Calculated properties

formula & symmetry & case & functional & remark & result \\
\hline
clean (010) surface of orthorhombic NiSi (Pnma, b < a and b < c) & - & reaction HfCl4 → HfCl3* + Cl* at a full inhibitor layer of butanethiol (bound by BuSH → C4H9S* + H*; 4.4 per nm²), less one molecule per cell,, A = 1.13 nm² per cell & rev-vdW-DF2//r²SCAN+rVV10 & not checked against measurements; a higher saddle may lie on the way; other bonds change too; the reference layer relaxed to a lower form; the slab has a lower form & transition-state energy relative to the separated reactants -0.28 eV; activation barrier relative to the adsorbed state 0.87 eV; ΔE‡ shift of the TS level by the inhibitor (inhibited − uninhibited, best site on each) 1.03 eV \\
gas-phase dissociative electron attachment e⁻ + BF3(SMe2) → BF3⁻ + Me2S & - & - & B2GP-PLYP-D3(BJ)//ωB97X-D3(BJ) & not checked against measurements & 0 K thermochemical threshold energy 0.98 eV \\
the reaction Ti(N(CH3)2)2Cl2* + Al(CH3)3* → Ti(N(CH3)2)2Cl* + Al(CH3)3Cl* on Al-terminated Al3Ti(110) & - & - & optB88-vdW//rev-vdW-DF2 & this method puts whole depositions too far uphill & surface reaction energy ΔE, each adsorbate in its own cell 0.29 eV \\
the reaction C2H4* → 2 CH2* on Ni-terminated δ-Ni2Si(100) (axes b < a < c) & - & - & harmonic transition-state theory on RPBE//rev-vdW-DF2 & - & base-10 logarithm of the forward reaction rate constant in s⁻¹ at 200 °C -8.3; base-10 logarithm of the forward reaction rate constant in s⁻¹ at 300 °C -4.8; base-10 logarithm of the forward reaction rate constant in s⁻¹ at 400 °C -2.3; 300 °C reverse rate constant per site at unit coverages, log10(k/s⁻¹) 5.1; log10 of the reaction probability per gas-surface collision at 300 °C -14.4 \\
pair of H atoms in an O vacancy of amorphous InGaZnO$_4$ (cooling rate 270 K/ps) & - & averaged across sites & HSE06 (relaxed in HSE06) & a learned potential made the glass; not checked against measurements & energy of reaction per H for incorporation of H from H$_2$ gas into the vacancy, q = 0 before and 0 after filling, E$_F$ at CBM (negative = exothermic) 0.17 eV; energy of reaction per H for incorporation of H from H$_2$ gas into the vacancy, q = +2 before and 0 after filling, E$_F$ at CBM (negative = exothermic) 0.10 eV \\
otherwise Cl-covered Si(001)-2×1 & - & reaction SiH4(g) → SiH3* + H* (dissociative adsorption) at the two atoms of one dimer (bare Si and bare Si), 2.36 nm² cell & transition-state theory on rev-vdW-DF2//r²SCAN+rVV10 & r2SCAN+rVV10 missed its lab check on barriers & log10 of the rate constant in s⁻¹ from the adsorbed state at 800 °C 10.9; log10 of the rate constant in s⁻¹ from the adsorbed state at 1000 °C 11.2 \\
the gas-phase dissociation IrOF2 → IrOF + F & - & - & B2GP-PLYP-D3(BJ)//ωB97X-D3(BJ) & not checked against measurements & bond dissociation energy (BDE) at 0 K 3.08 eV \\
single copper adatom on a suspended pristine graphene membrane & - & - & RPBE on r²SCAN+rVV10 geometries & the same calculation in r2SCAN+rVV10 missed its lab check & binding energy at the most stable site, relative to the free atom (positive = bound) -0.10 eV; ΔE$_{TS}$ for atom permeation, referenced to the gas-phase atom 8.21 eV \\
a-In$_2$O$_3$ & - & O atom (bonded to 3 In; 3.71 Å from the defect) at interstitial H (charge +1; as a hydroxyl; nearest metals In at 2.7 Å, In at 2.7 Å, In at 2.7 Å, In at 2.8 Å and In at 2.9 Å) & r²SCAN & not checked against measurements; a learned potential made the glass; without the cell's charged background, about 0.2 eV higher per unit of positive charge; with the core hole its sign may differ & O 1s binding energy shift without final-state effects, relative to the O average in the defect-free film 0.02 eV; O 1s binding energy shift in the initial-state approximation, relative to the same atom without the defect 0.01 eV \\
dissociation of surface-bound cyclo[CH$_2$CH$_2$CH$_2$CH$_2$CH] into cyclo[CH$_2$CH$_2$CH$_2$CHCH]* and H* on Al$_3$Ta(110) terminated by Al & - & - & RPBE//rev-vdW-DF2 & not checked against measurements & surface reaction energy ΔE, each adsorbate in its own cell 0.82 eV \\
the aqueous cleavage of the Si-O bond of SiH(OH)2-OSiH3 (a cluster model of hydrogen silsesquioxane) by OH⁻ & - & 3 further explicit waters, etchant at 1 mol/L, associative path & PBE0-D3(BJ)/SMD//B3LYP-D4 & this method missed its lab check & free energy of the pre-reaction complex with respect to the isolated reactants at 25 °C -17.7 kJ mol⁻¹; G$_{rel}$ of the 1st TS (forming Si–O bond, 25 °C, zero at separated reactants) 38.5 kJ mol⁻¹; free energy of the adduct intermediate relative to the isolated reactants at 25 °C 11.8 kJ mol⁻¹; Gibbs energy at 25 °C of the second transition state, where the silicon–oxygen bond breaks, referenced to infinitely separated reactants 20.8 kJ mol⁻¹; free energy of the product complex with respect to the isolated reactants at 25 °C -18.2 kJ mol⁻¹ \\
gas-phase adduct of CuCl with HCOOH preceding protonolysis to Cu(HCOO) and HCl & - & singlet spin state & ωB97X-D3(BJ) & - & entropy change from the isolated reactants at 298 K and 1 bar -141.2 J/(mol K); net Hirshfeld charge on the first reactant moiety -0.17 e \\
[HfF$_2$(OH)$_4$]2- (solvent: water) & - & singlet state, octahedral geometry & B3LYP-D4/C-PCM with no outer waters & - & Hf–F bond length 2.070 angstrom; shortest distance from Hf to a coordinated hydroxide oxygen 2.089 angstrom; length of the longest hafnium–hydroxide bond 2.106 angstrom \\
tetragonal (P42/nmc) Hf$_{0.5}$Zr$_{0.5}$O$_2$:Y with Y at a cation-site fraction of 6.25% and compensating V_O at an O-site fraction of 1.56% & - & coherent with the (001) plane of the polar phase at -1% biaxial strain, in its own most stable orientation, one SQS supercell (Hf$_{15}$Zr$_{15}$Y$_2$O$_{63}$) & r²SCAN+rVV10 & - & effective CN of Y 7.7; mean interatomic distance from Y to its bonded neighbors 2.308 angstrom; effective CN of Hf 6.5; mean interatomic distance from Hf to its bonded neighbors 2.130 angstrom; effective CN of Zr 6.8; mean interatomic distance from Zr to its bonded neighbors 2.154 angstrom \\
tetragonal HfO$_2$:La,Ta (P42/nmc, 3.12% La and 3.12% Ta relative to all cations) & - & no applied stress, one SQS realization with cell contents Hf$_{30}$LaTaO$_{64}$ & r²SCAN+rVV10 & this method missed its lab check; the tetragonal cell is distorted, and is tetragonal only on average & energy relative to the polar orthorhombic Pca2_1 phase 67.0 meV per formula unit \\
reactant complex of the gas-phase reaction Si(CH3)2(N(CH3)2)2 + SiF(OH)(OSiH3)2 → Si(CH3)2(N(CH3)2)(OSiF(OSiH3)2) + HN(CH3)2 & - & singlet; second reactant: a molecular model of a silanol beside a fluoride; surface modeled: silica & r²SCAN-D4//ωB97X-D3(BJ) & not checked against measurements & enthalpy relative to the separated reactants at 298 K -54.2 kJ mol⁻¹ \\
zinc-blende BP & F-43m & As on B's site, charge +1, 1 unpaired electron, no free-carrier scattering, 1e20 defects/cm³, 300 K, relaxation-time approximation & r²SCAN + T-matrix and Boltzmann transport & this method missed its lab check on dopants that give free carriers; leaves out scattering by the defect's spin or reorientation & frequency up to which the spectral thermal conductivity integrates to 50% of κ$_{lat}$ 4.6 THz; phonon mean free path ℓ at which the normalised accumulated κ is 50% 150 nm \\
reaction H2* → 2 H* on Ru(0001) precovered with 1.9 dmpd per nm² & - & 1.59 nm² cell, dmpd: 2,4-dimethylpentadienyl & RPBE//rev-vdW-DF2 & - & reverse activation barrier from the separately adsorbed products 0.65 eV; transition-state energy relative to the gas-phase reactant 0.03 eV \\
gaseous Ni(CO)2(PH3) & - & name: dicarbonyl(phosphine)nickel & ωB97X-D3(BJ) & - & vibrational zero-point energy 1.178 eV \\
Ag(H$_2$O)$_5$+ + C$_5$H$_7$O$_2$- = Ag(C$_5$H$_7$O$_2$)(H$_2$O) + 4 H$_2$O (in aqueous solution) & - & ligand, in any protonation state: acetylacetonate & ωB97M-V/SMD//B3LYP-D4 with no outer waters & this method missed its lab check; the method's mean absolute error on like measurements is 8.1 log units; a structure keeps a stray imaginary mode & log10 of the complex formation constant at 25 °C 9.1; standard Gibbs free energy of reaction at 25 °C -51.8 kJ mol⁻¹ \\
gas-phase reaction Pt(CO)3(NMe3) → Pt(CO)2(NMe3) + CO & - & - & ωB97M(2)//PBE0-D3(BJ) & not checked against measurements & bond dissociation enthalpy, ΔH_298 64.1 kJ mol⁻¹ \\
NH$_3$ adsorbed on amorphous SiO$_2$ (F: 4.1 nm⁻²) & - & non-dissociative adsorption, θ = 0.69 nm⁻² & RPA@PBEsol//r²SCAN+rVV10 & not checked against measurements; one small patch, and a learned potential made the glass; the surface is metastable, as it has a lower form & adsorbate binding energy E$_b$ (more negative = stronger binding) -0.47 eV \\
InLi$_2$Pt & F$\bar{4}$3m, No. 216 & - & r²SCAN & not checked against measurements & open-sheet share of the Fermi surface area 80 %; relative Fermi surface area of closed hole-like pockets 20 % \\
monoclinic Hf$_{0.5}$Zr$_{0.5}$O$_2$, space group P21/c, doped with erbium (6.25% of cation sites) and containing 1.56% compensating oxygen vacancies & - & coherent with the (001) plane of the polar phase at +2% biaxial strain, in its own most stable orientation, one SQS supercell (Hf$_{15}$Zr$_{15}$Er$_2$O$_{63}$) & GGA-PBEsol & not checked against measurements; 4f levels left out & calculated E$_g$ (counting any defect levels) 3.7 eV \\
polar orthorhombic Hf$_{0.5}$Zr$_{0.5}$O$_2$ (space group 29) with a cation-site Ti fraction of 6.25% & - & single-domain (001) epitaxial film at 0% in-plane biaxial strain, single Hf$_{15}$Zr$_{15}$Ti$_2$O$_{64}$ SQS, 1 ∥ long axis, 3 ∥ polarization defined relative to the fluorite phase & r²SCAN+rVV10 & - & clamped-ion piezoelectric constant e33 0.65 C/m²; internal-strain contribution to the piezoelectric constant e33 -2.47 C/m²; clamped-ion elastic constant C33 440 GPa \\
wurtzite indium nitride & - & point defect $\mathrm{F_{N}}$, 1E20 defects/cc, defect charge +2, free-carrier scattering off & PBEsol (partly with r²SCAN force constants) + T-matrix and Boltzmann transport & the same calculation in r2SCAN missed its lab check on dopants that give free carriers; the defect's scattering is probably a little low; the host's gap nearly or wholly closes in this functional & average phonon-defect scattering rate at 0.5 THz due to force-constant changes only 0.016 ns⁻¹; average phonon-defect scattering rate at 1 THz due to force-constant changes only 0.34 ns⁻¹; average phonon-defect scattering rate at 1.5 THz due to force-constant changes only 2.9 ns⁻¹; average phonon-defect scattering rate at 2 THz due to force-constant changes only 33 ns⁻¹; average phonon-defect scattering rate at 3 THz due to force-constant changes only 54 ns⁻¹; average phonon-defect scattering rate at 4 THz due to force-constant changes only 40 ns⁻¹ \\
Ti-doped Pbcn HfO$_2$ (6.25 cat.% Ti) & - & coherent with the (111) plane of the polar phase at +3% biaxial strain, in its own most stable orientation, one SQS supercell (Hf$_{30}$Ti$_2$O$_{64}$) & r²SCAN+rVV10 & not checked against measurements & energy above the polar Pca2_1 film 12.2 meV per formula unit \\
gas-phase dissociative ionization e⁻ + GeMe3F → GeMe2F⁺ + CH3 + 2 e⁻ & - & - & r²SCAN-D4//ωB97X-D3(BJ) & not checked against measurements & 0 K thermochemical threshold energy 10.30 eV \\
BSc$_3$Tl & Pm$\bar{3}$m, No. 221 & after r2SCAN structural relaxation & HSE & - & ⟨v$_F$⟩ 3.99 ×10⁵ m/s \\
gaseous AlEt3 & - & name: triethylaluminium & ωB97M-V//ωB97X-D3(BJ) & - & IP_vert 9.01 eV; IE_ad 8.20 eV \\
hydrogen-covered silicon (001) 2×1 surface & - & reaction Ge2H6(g) + H* → GeH3* + GeH4(g) (exchange with a surface group; the molecule's Ge atom gives one of its own H atoms to the leaving group, and takes the surface's) at a surface Ge atom next to Ge, A = 2.36 nm² per surface cell & transition-state theory on ωB97M-V//r²SCAN+rVV10 & not checked against measurements & log10 of the rate constant in s⁻¹ from the adsorbed state at 800 °C 5.6; log10 of the rate constant in s⁻¹ from the adsorbed state at 1000 °C 6.9 \\
titanium monosilicide & Pnma, No. 62 & freestanding nanowire (growth direction [010], diameter 0.85 nm), 14-atom Ti$_7$Si$_7$ repeat unit & PBEsol on rescaled r²SCAN geometries & - & density of states at the Fermi level 0.790 states/(eV atom) \\